{"compound": "Nb2Co7", "system": "(001) film, about 12 Å thick, with Ni for the outermost Co", "method": "DFT (PBEsol)", "work function [eV]": 5.04}
{"compound": "tetragonal Hf5TaFe4 intermetallic", "space_group": "P4/mmm, no. 123", "method": "SOGGA", "density of states within about 0.2 eV of the Fermi level [states/eV per atom]": 0.584}